Calculated properties

DFT-LDA run on F6 K2 Mg1 Ni1 (P4/mmm) (remark: doubtful: it includes the strain energy of another functional's geometry) finished: energy of mixing ΔE_mix (reference states: KNiF3 and KMgF3, both in space group Pm-3m) = -2.377 meV atom⁻¹